formula  system  functional  remark  effective electron correlation energy, U_eff, of the defect in charge state -2 [eV]
Ga vacancy near the interface of SiO2 on polar Al0.25Ga0.75N  1.2-Å depth in Al0.25Ga0.75N relative to interface 2, (000-1) (N-polar) Al0.25Ga0.75N face adjoining SiO2, bonded to 4 N atoms  TASK  one site in one model; the defect moves or rebonds away from this site; not converged with the cell's size; an unsure charge correction; the same calculation in HSE06 missed its lab check  0.33